First-principles data

wurtzite GaN in P63mc, Ca on Ga's site, charge 0, spin 1/2, about Cs symmetry, nucleus: Ga with 4 N at 1.93 to 1.96 Å, 1.96 Å from the atom with the most spin, mean of 2 alike by PBEsol on HSE06 geometries (remark: the isotropic part lacks core polarization) → ⁶⁹Ga isotropic hyperfine coupling -55.3 MHz, dipolar hyperfine coupling T(⁶⁹Ga) (A∥ = A_iso + 2T) 2.33 MHz
amorphous HfO2 with an unpassivated surface, etch step SOCl2(g) → Cl (on 1 Hf) + SOCl (on 1 Hf and 1 O), with the surface's O-Hf formed, and Hf-O parted (SOCl2 breaking its S-Cl bond), lateral cell area of 1.19 nm² by RPBE//r²SCAN+rVV10 (remark: not checked against measurements; one patch of a glass that a learned potential made) → activation barrier relative to the adsorbed state 0.49 eV, ΔETS (relative to the separated reactants) 0.13 eV, reverse barrier 1.20 eV
bare Ir(111), ordered monolayer of the carboxylic acid C12H24O2 (R-COOH → RCOO* + ½ H2, R = undecyl) by BEEF-vdW on rev-vdW-DF2 geometries (remark: not checked against measurements; a thicker slab probably binds a little more strongly; a small difference, which magnifies errors) → reaction energy per additional molecule as coverage goes from 3.93 to 4.49 nm⁻² (negative if favourable) -1.6 eV, reaction energy per additional molecule as coverage goes from 4.49 to 5.24 nm⁻² (negative if favourable) -1.4 eV
gaseous Fe(chd)(CO)3⁺, doublet, cation of: tricarbonyl(1,3-cyclohexadiene)iron by ωB97M-V//ωB97X-D3(BJ) → electronic energy of the quartet relative to the doublet 0.41 eV
amorphous In-Ga oxide (In:Ga = 3:1), In atom (bonded to 5 O and 1 H; to 6 O without the defect; 1.92 Å from the defect) at an O vacancy holding two H (charge 0; as two H on metals; the missing O was bonded to 4 In; nearest metals In at 2.2 Å, In at 2.2 Å, In at 2.2 Å, In at 2.4 Å and In at 3.7 Å) by LAK on r²SCAN geometries (remark: such values missed their lab check, which had only other elements; a learned potential made the glass; the sign means little, as η is near 1) → C_Q(¹¹⁵In) -192 MHz
(111)-oriented polar orthorhombic HfO2 (space group Pca2_1) between short-circuited (0001)-oriented ruthenium electrodes, 6 cation planes thick, hcp Ru strained to fit the film, abrupt single-domain model, polarization counted from cubic fluorite, polarized from bottom to top, with one O vacancy just under cation plane 3 from the bottom (by its place in the cubic fluorite), on a site that is fourfold in the bulk, one per 45 Å², neutral cell by PBEsol on r²SCAN+rVV10 geometries (remark: not checked against measurements) → uncorrected energy cost of creating a vacancy, taking O2 at 0 K as the reference state 6.20 eV
distorted form of the adsorbate-free c-TaN(100) surface, O atom (bonded to Ru, and to Ta of the surface; one of 4 alike) of intact adsorbed RuO4, θ = 0.65 nm⁻² by RPBE ΔSCF on r²SCAN+rVV10 geometries (remark: not checked against measurements; the thin slab distorts; the surface is metastable, as it has a lower form; partly dissociated, with a bond stretched by over 18%; may be in another magnetic state; the slab is probably too thin, so it may be 0.4 eV off; a bond of the surface opens) → ΔBE(O 1s) vs. O bonded to Ru in RuO4(g) (adsorbate-free surface work function Φ added) -5.84 eV
amorphous In2O3, In atom (bonded to 4 O at 2.03 to 2.11 Å), defect-free, quenched sample 7 by r²SCAN with semicore states (remark: such values missed their lab check, which had only other elements; a learned potential made the glass) → C_Q(¹¹⁵In) -305 MHz
F-for-O substitution in amorphous Ga-Zn oxide with 1 Ga to every 2 Zn, O site, first coordination shell in the undefected structure: 2 Ga (1.83, 1.85 Å) + 1 Zn (1.99 Å) by HISS (remark: a learned potential made the glass; not checked against measurements; one site in one model; includes a lasting rearrangement of the glass) → Fermi level, counted upwards from the conduction band minimum, at which the ion takes two electrons and parts into a neutral O vacancy and a distant ion (charge +1) 0.00 eV
Si2H6* on rutile TiO2(110) fluorinated with 5.2 on-top and 5.2 bridging F per nm², coverage 0.87 per nm², reacted: split into SiH2F2 (with F2 from the surface, unbound) and SiH4 (unbound), 1 Si-H and 1 Si-Si bonds opened and 1 Si-H bond formed by RPBE-D3//r²SCAN+rVV10 (remark: not checked against measurements; electrons probably enter the slab's conduction band, so it's sensitive to the cell and method; depends on the slab's thickness; the surface is metastable, as it has a lower form; other products may be lower) → reactive adsorption energy E_ads vs. gas-phase adsorbate (more negative = stronger binding) -2.58 eV
TaP in #109, isolated 0.57 nm thick (001) slab, 4 atomic layers thick, inequivalent surfaces, Ta-terminated top covered by an ordered chlorine overlayer at 9 atoms nm⁻², T = 300 K, current ∥ the more conductive in-plane ⟨100⟩ axis by PBEsol + non-self-consistent spin-orbit coupling on rescaled r²SCAN geometries (remark: not checked against measurements) → ballistic conductance divided by width (Gb/W) 5.58 G₀/nm, Sharvin conductance per unit area 0.763 ×10¹⁵ S/m², ballistic G/A as a fraction of the bulk value 21.3, ratio of electrical conductivity to that of the bulk for a common constant relaxation time 18.5
initially bare α-quartz SiO2(0001), closed by siloxane bridges, after replacing 2.8 O per nm² by S, 1.44 nm² cell by HSE06//r²SCAN+rVV10 → vacuum-level shift ΔE_vac from the unmodified surface, with the slab-interior potential as reference -0.13 eV
a-Si3N4 (NH2 areal density = 4.3 nm⁻², NH areal density = 4.3 nm⁻²), etch step (*N)SiF3 + HF(g) + HF(g) → *NH + HF(g) + SiF4(g) (HF breaking the last Si-N back bond, with a second HF as the proton's relay; once the site has reacted with 2 HF), Si site with initial Si-F bond lengths of 1.57, 1.58 and 1.59 Å and Si-N of 1.68 Å, cleavage of the 1.68 Å bond, 1.16 nm² surface cell by r²SCAN+rVV10 (remark: not checked against measurements; a proton is already shared or passed in the adsorbed state; one patch of a glass that a learned potential made; one site of one small amorphous model; the reference surface relaxed to a lower form; the surface is metastable, as it has a lower form) → energy change on co-adsorbing the two unreacted molecules (negative means bound) -1.78 eV
TiB2 in P6/mmm, Cd migration by the interstitial mechanism by PBEsol on r²SCAN geometries (remark: not checked against measurements; may not be converged with the cell's size) → transition-state solution energy of Cd, highest saddle, vs. elemental bulk Cd 15.52 eV
O2/GaAs(110)-(OH,H) with one OH on every top Ga and one H on every top As, molecular adsorption, coverage 0.74 nm⁻² by HSE06-D3//r²SCAN+rVV10 (remark: not checked against measurements; the surface is metastable, as it has a lower form; a bond of the surface opens) → adsorbate binding energy Eb (more negative = stronger binding) -0.21 eV
WSi2 in #139, isolated 1.14 nm thick (110) slab, 5 atomic planes, ordered array of 5.6 F adatoms per nm² on the upper surface, at 300 K, current flow in the [1-10] direction by PBEsol + non-self-consistent spin-orbit coupling on rescaled r²SCAN geometries (remark: not checked against measurements; functionals differ widely on its moments) → ballistic conductance divided by width (Gb/W) 5.45 G₀/nm, Sharvin conductance per unit area 0.372 ×10¹⁵ S/m², ballistic G/A as a fraction of the bulk value 2.82, ratio of electrical conductivity to that of the bulk for a common constant relaxation time 1.35, ballistic conductance relative to the clean film along the same crystal direction 0.871
reaction SiH2I2* → SiH2I* + I* on Si-terminated NiSi2(111) precovered with 5.2 CH2CHCH2 per nm², simulation cell of 1.15 nm² in the surface plane by rev-vdW-DF2 (remark: not checked against measurements; the surface itself rearranges; the layer has a lower arrangement that the search missed; the search may have missed a lower arrangement of the layer) → energy change of the surface reaction, each species adsorbed on its own -0.27 eV
gaseous B(OEt)2, name: diethoxoboron by G0W0@ωB97X-D3(BJ)//ωB97X-D3(BJ) (remark: not checked against measurements) → electron binding energy of occupied level 7, numbered downward from the highest with degenerate levels taken together 13.8 eV, electron binding energy of occupied level 8, numbered downward from the highest with degenerate levels taken together 14.2 eV, electron binding energy of occupied level 9, numbered downward from the highest with degenerate levels taken together 14.8 eV, electron binding energy of occupied level 10, numbered downward from the highest with degenerate levels taken together 15.2 eV, electron binding energy of occupied level 11, numbered downward from the highest with degenerate levels taken together 16.1 eV, electron binding energy of occupied level 12, numbered downward from the highest with degenerate levels taken together 16.5 eV
amorphous InGaO_x (In/Ga = 1/2), O atom (neighbours Ga at 1.87 Å (which has 4 O), In at 2.06 Å (7 O), In at 2.18 Å (6 O); 3.84 Å from the defect) at an O vacancy (charge 0; the missing O was bonded to 1 In and 2 Ga; nearest metals Ga at 1.5 Å, In at 1.5 Å, Ga at 2.5 Å, Ga at 3.3 Å and In at 3.4 Å) by HSE06 on r²SCAN geometries (remark: such values missed their lab check; a learned potential made the glass) → ¹⁷O quadrupole coupling constant (C_Q) 3.35 MHz, electric field gradient asymmetry parameter 0.61
reaction Ru(acac)2(CO)2* + H* → Ru(acac)(CO)2* + Hacac* on Ru(10-15), Hacac: acetylacetone (enol), acac: acetylacetonate by optB88-vdW//rev-vdW-DF2 (remark: this method puts whole depositions too far uphill) → energy change of the surface reaction, each species adsorbed on its own -1.89 eV
Si(100)-(2×1), with one H on each dimer atom, gain peak (mostly the antisymmetric deformation of CH3 bonded to C) in the infrared difference spectrum (after less before, reacting groups only, field normal to the surface, 20 cm-1 line width) of the step Si-H* + Hf(MeCp)2Me(OMe) → Si-Hf(MeCp)2(OMe)* + CH4, 1.2 nm² cell by r²SCAN+rVV10 (remark: the product may have lower forms) → harmonic vibrational wavenumber ν̃ 1488 1/cm
hydroxylated α-Al2O3(0001), with 15.3 bridging OH per nm², adsorbed product of the step O-H* + (O)2AlEt* → (O)3Al* + C2H6 (earlier: AlEt3 monomer binds at O-H and loses Et as C2H6, then the grafted group loses Et as C2H6 to another O-H), coverage 0.73 per nm² by r²SCAN on r²SCAN+rVV10 geometries (remark: the product may have lower forms) → ΔE_vac relative to the adsorbate-free surface 0.54 eV
AlN, H_i-Ca_Al complex, charge 0, Cs symmetry, local vibrational mode: the highest of 3, mainly a stretch of N-H by HSE06 at r²SCAN's lattice → ω_harm 3401 1/cm
cation-anion co-doped m-ZrO2 (P21/c), Al on 6.25% of cation sites, Cl on 3.12% of anion sites, fully relaxed Zr30Al2O62Cl2 supercell, one special quasi-random structure by r²SCAN (remark: not checked against measurements) → calculated band gap Eg (counting any defect levels) 4.29 eV